Simulation summary

Crystal & Space group & System & Functional & Remark & Isotropic ¹⁷O hyperfine coupling a [MHz] & Axial ¹⁷O hyperfine coupling b (A∥ = a + 2b) [MHz] \\
\hline
quartz (silicon(IV) oxide) & P3₂21 & substitutional C impurity at the O site, charge 0, spin 1, about C1 symmetry, nucleus: O with 2 Si at 1.61 to 1.62 Å, 2.79 Å from the atom with the most spin & r2SCAN on HSE06 geometries & in a test radical the isotropic part was over 25% off the all-electron value & -2.33 & -2.43 \\